Calculated properties

r2SCAN predicts that an ordered alloy with Nb on 1 of 8 Ti sites in TiN (space group Fm-3m) (neutral Ti7NbN8 cell of symmetry Fm-3m, in tension along [100], other stresses relaxed) has an interatomic distance of the most elongated Ti-N neighbor pair at 12.5% strain in tension of 2.399 angstrom, an interatomic distance of the most elongated Ti-N neighbor pair at 13.6% strain in tension of 2.429 angstrom, an interatomic distance of the most elongated Ti-N neighbor pair at 15% strain in tension of 2.464 angstrom and an interatomic distance of the most elongated Ti-N neighbor pair at 17.5% strain in tension of 2.532 angstrom.